crystal & system & theory & remark & log10 of the reverse rate constant in s⁻¹ (250 °C) & log10 of the reaction probability per collision (250 °C) \\
\hline
dried a-SiO$_{2}$ substrate with strained Si exposed at the surface and free OH at 1.4 groups/nm² & reaction HfCp(NMe2)3 → Hf(C5H5)(NMe2)2* + NMe2* (opening one of the surface's Si-O bonds; HfCp(NMe2)3 = (cyclopentadienyl)tris(dimethylamido)hafnium), 1.45 nm² cell, gas at 10 Pa & transition-state theory on ωB97M-V//r²SCAN+rVV10 & r2SCAN+rVV10 missed its lab check on sticking probabilities; a lower path may exist; an unconfirmed saddle; one patch of a glass that a learned potential made; the slab has a lower form; with estimated vibrations & -1.1 & 0.0 \\